How well do first-principles methods describe Cu2Cd Laves phase (P63/mmc)?

### Lattice constant a
| source | value | notes |
|---|---|---|
| lab | 4.96 Å | C14 |
| PBE | 5.078 Å | calculated |

### Lattice constant c
| source | value | notes |
|---|---|---|
| lab | 7.98 Å | C14 |
| lab | 7.99 Å | MgZn2 type (C14) |
| PBE | 8.04 Å | calculated |